DFT results

crystal & symmetry & method & magnetic moment [μB per atom] \\
\hline
tetragonal Ca1 Ge1 Li2 O4 & I$\bar{4}$2m & HSEsol & 0.0 \\
LiNbO3-type LiOsO3 & R3c & DFT-r2SCAN & 0.0 \\